Calculated properties

TiMoRe2 in Fm-3m, cubic / r²SCAN / mass density 14.23 g/cm³ / energy above the lowest-energy combination of other phases -30 meV/atom / E_coh 6.69 eV per atom / N(E_F) 0.32 per eV per atom
CsTlCl4 in I41/a / r²SCAN+rVV10 / mass density 3.78 g/cm³ / energy above the lowest-energy combination of other phases 49 meV/atom / E_coh 2.84 eV per atom
β-HgCrO4 / r²SCAN+rVV10 / mass density 6.02 g/cm³ / energy above the lowest-energy combination of other phases 11 meV/atom / E_coh 3.99 eV per atom; vs experiment: HgCrO4 (monoclinic): density 6.06 g/cm³ (298 K)
AgBiSeBr2 in Cmcm / r²SCAN+D4 / mass density 6.76 g/cm³ / energy above the lowest-energy combination of other phases 2 meV/atom
FeRhIr4 in P4/mmm / r²SCAN / mass density 18.62 g/cm³ / energy above the lowest-energy combination of other phases 45 meV/atom / E_coh 6.48 eV per atom / N(E_F) 0.86 per eV per atom
CaCu2Zn3 in P6/mmm, hexagonal / PBEsol / mass density 6.37 g/cm³ / N(E_F) 0.42 per eV per atom
CsLiHfZrS5 in Cm, monoclinic / r²SCAN+rVV10 / mass density 3.78 g/cm³ / energy above the lowest-energy combination of other phases 17 meV/atom / E_coh 5.14 eV per atom
BaZnSn in P6_3/mmc, hexagonal / r²SCAN / mass density 5.61 g/cm³ / energy above the lowest-energy combination of other phases -22 meV/atom / E_coh 2.89 eV per atom / N(E_F) 0.16 per eV per atom